First-principles data

Compound  Space group  Case  Method  Remark  Result
In2V2O7  Fd-3m  -  r2SCAN+U+rVV10  -  total magnetic moment per atom 0.2 μB/atom
Ag2ZnGeS4  No. 121  -  r2SCAN+rVV10, averaged at 300 K  -  avg. m$_{h}$* 0.96 m₀
tetragonal Ba$_{3}$Zr$_{2}$O$_{7}$  I4/mmm  -  QSGW  -  lowest direct quasiparticle bandgap at the QSGW level 6.73 eV
trigonal CoAs$_{2}$O$_{6}$  P$\bar{3}$1m  -  r²SCAN  -  bulk modulus B 172 GPa
trigonal CaAlSiH  P3m1  -  r2SCAN+rVV10  -  mass per unit volume 2.31 g/cc; energy above the convex hull of competing phases 4 meV per atom; energy of cohesion 3.76 eV/atom
rhombohedral Cr$_{2}$Sb$_{2}$O$_{11}$  R32  -  r2SCAN+U  -  modulus of rigidity 26 GPa; tensile modulus 57 GPa
rhombohedral MnVS$_{3}$  R$\bar{3}$  -  r2SCAN, for the best-conducting or the mean polarisation  above a zero of ε1 at 0.68 eV that is too damped to count  energy of the lowest-lying plasmon mode for the most conducting or the mean polarization 20.90 eV
monoclinic ZrSnF$_{6}$  P2/c  -  PBE0  -  high-frequency dielectric constant ε$_{∞}$ 2.70; minimum optical phonon frequency at q = 0 54 cm^-1; highest zone-centre phonon wavenumber with the longitudinal-optical (LO) correction 591 cm^-1
rhombohedral ordered InTe$_{0.5}$Se$_{0.5}$  R3m  gap: G0W0, wavelength: 589, thickness: 500  G₀W₀@r2SCAN (with r2SCAN's spin-orbit coupling added)  -  calculated electronic band gap E$_{g}$ with SOC included 0.96 eV; calculated lowest direct gap minus fundamental gap (SOC included) 0.01 eV
cubic VOs  Pm$\bar{3}$m  -  time-dependent r2SCAN  -  TDDFT principal electron energy-loss peak position 27.4 eV
monoclinic Ti$_{6}$C$_{3}$O$_{2}$  C2/m  -  r²SCAN  -  r2SCAN electron-phonon resistivity at 300 K in the lowest-resistivity direction 24.59 uOhm cm
tetragonal YCu$_{4}$Zn$_{4}$Ga$_{4}$  I4/mmm  -  r²SCAN  -  modulus of rigidity 71.1 GPa; tensile modulus 176 GPa